DFT results

compound & case & theory & remark & result \\
\hline
reaction Ru(cymene)(chd)* + O* → Ru(cymene)* + cyclo[CH(O)CH2CH2CHCHCH]* on Ru(10-15) & chd: 1,3-cyclohexadiene, cymene: p-cymene & rev-vdW-DF2 & this method puts whole depositions too far uphill & reaction energy (each species adsorbed separately) 0.55 eV \\
dissociation of adsorbed MoOBr2 into adsorbed MoOBr and Br on Mo(110) & - & rev-vdW-DF2 & this method puts whole depositions too far uphill & reaction energy (each species adsorbed separately) -0.77 eV \\
reaction TiCl* → Ti* + Cl* on Si-terminated TiSi(210) (axes b < c < a) & - & r2SCAN+rVV10//rev-vdW-DF2 & this method puts whole depositions too far uphill & reaction energy (each species adsorbed separately) 1.16 eV \\
amorphous SiO2 with 4.1 OH per nm² & reaction O-H* + HfCp(NMe2)3 → O-Hf(C5H5)(NMe2)2* + HNMe2 (HfCp(NMe2)3 = (cyclopentadienyl)tris(dimethylamido)hafnium) at a full inhibitor layer of methanesulfonic acid (bound by MeSO3H + OH* → CH3SO3* + H2O; 3.4 per nm²), less one molecule per cell,, 1.45 nm² cell & ωB97M-V//r2SCAN+rVV10 & not checked against measurements; a spectator ligand has slipped on or left its metal; one patch of a glass that a learned potential made; the slab has a lower form & reaction energy (from the separated reactants to the adsorbed products) -0.54 eV \\